We ran HSE06 with spin-orbit coupling where it matters, over all directions on ordered MgGeAs1.5P0.5 [C2] and found that its m_e* is 0.16 m₀.
When RuAs12O20 [I23] is calculated with r2SCAN, without spin-orbit coupling, over all directions, the m_e* is 5.56 m₀.
We ran HSE06 with spin-orbit coupling where it matters, over all directions on tetragonal perovskite strontium stannate and found that its m_e* is 0.30 m₀.
We ran HSE06 with spin-orbit coupling where it matters, over all directions on Tb2SnS5 [Pbam] (remark: without spin-orbit coupling) and found that its m_e* is 0.26 m₀.